When a (100)-oriented triclinic magnesium titanate surface [P-1] (thickness t = 10.0 Å) is calculated with r2SCAN+D3(BJ), the conduction band minimum below the vacuum level is 1.83 eV.

We ran revTPSS on a (010)-oriented orthorhombic Al2 As2 Ga1 P1 surface [Imm2] (thickness t = 17.8 Å) and found that its conduction band minimum below the vacuum level is 4.29 eV.

We ran BEEF-vdW on the (010) surface of RaAg2SnSe4 [I222] (11.3 Å film) and found that its conduction band minimum below the vacuum level is 4.39 eV.

We ran hybrid DFT (HSE06) on Br at the I position (BrI) in a sheet of thorium nitride iodide (25% Br doping) and found that its conduction band minimum below the vacuum level is 2.69 eV.

When a (100)-oriented monoclinic Ge2 Sn1 surface [C2/m] (film thickness: 9.0 Å, termination: H) is calculated with DFT (r2SCAN), the conduction band minimum below the vacuum level is 4.05 eV.

We ran hybrid DFT (HSE06) on a (110)-oriented monoclinic N2 Se2 Sr5 surface [C2/m] (thickness t = 9.2 Å) and found that its conduction band minimum below the vacuum level is 2.53 eV.

We ran DFT (r2SCAN) on a (11-20)-oriented rhombohedral Br1 Cs1 O3 surface [R3m] (thickness t = 6.4 Å) and found that its conduction band minimum below the vacuum level is 1.79 eV.

We ran r2SCAN+D3(BJ)-ATM on a (11-20)-oriented rhombohedral O12 Sc6 Te1 surface [R-3] (thickness t = 9.2 Å) and found that its conduction band minimum below the vacuum level is 1.66 eV.

When an ultrathin sheet of trigonal In2 Se1 Te1 [P-3m1] (2-layer stack) is calculated with TASK, the conduction band minimum below the vacuum level is 3.93 eV.

When a (010)-oriented monoclinic C1 Ge6 Si1 surface [Cm] (thickness t = 7.5 Å) is calculated with DFT (r2SCAN), the conduction band minimum below the vacuum level is 4.63 eV.

When the (010) surface of Y2ScN3 [Immm] (7.1 Å film) is calculated with r2SCAN+SOC, the conduction band minimum below the vacuum level is 2.68 eV.

When the (100) surface of Cd4ZnS4Te [I-4m2] (6.2 Å film) is calculated with DFT (r2SCAN), the conduction band minimum below the vacuum level is 3.88 eV.